DFT results

With r2SCAN, we obtain for Ni6SnSb (Pmm2) a total magnetic moment per atom of 0.0 μ_B/atom.
Calculations on Sr₃Ir₂O₉ (C2) with r²SCAN+rVV10 yield a total magnetic moment per atom of 0.0 μ_B/atom.
Calculations on Ba₃HfRe₂O₉ (P4/mmm) with r2SCAN yield a total magnetic moment per atom of 0.3 μ_B/atom.
Calculations on La₆NiSn₂ (Immm) with r2SCAN yield a total magnetic moment per atom of 0.0 μ_B/atom.